La3AgO5 (space group P3m1) by r2SCAN meta-GGA → energy of formation -3.1 eV/atom
Mn2Fe5 (10-3) surface (space group P-1) by r2SCAN meta-GGA → work function 4.4 eV